DFT results

## Ge4Te3Se (R-3m)
DFT-HSE06 results
remark: doubtful: it includes the strain energy of another functional's geometry
excess enthalpy over a mechanical mixture of R-3m GeTe and R-3m GeSe: 5.514 meV atom⁻¹